When anatase TiO$_2$ (I41/amd) with a 1.56% Sn fraction on the Ti sublattice (4.6×10²⁰ cm⁻³) (periodic dopants in charge state q = 0, undoped lattice parameters from r2SCAN, w/o SOC) is calculated with TASK on r²SCAN geometries (remark: not checked against measurements), the host-band free-carrier count per dopant is 0.00.
We ran TASK on r²SCAN geometries on InP (F-43m) with Sc replacing 1.56% of the In atoms (3.1×10²⁰ cm⁻³) (regular array of uncharged dopant atoms, r2SCAN+rVV10-optimized cell of the undoped host, spin-orbit effects omitted) (remark: not checked against measurements) and found that its host-band free-carrier count per dopant is 0.00.
We ran TASK on r²SCAN geometries on Cd-doped 3C-SiC (F-43m) with 3.12% of the Si sites substituted (1.5×10²¹ cm⁻³) (periodic dopants in charge state q = 0, undoped lattice parameters from r2SCAN, w/o SOC) (remark: not checked against measurements; one dopant per cell can't show mixed charge states) and found that its host-band free-carrier count per dopant is 0.00.
When SiGe (F-43m) with N replacing 0.926% of the Ge atoms (2.2×10²⁰ cm⁻³) (ordered alloy, neutral dopants in a periodic supercell, undoped r2SCAN lattice parameters, 3m site symmetry, without SOC) is calculated with TASK on r²SCAN geometries (remark: not checked against measurements; one dopant per cell can't show mixed charge states), the host-band free-carrier count per dopant is 0.00.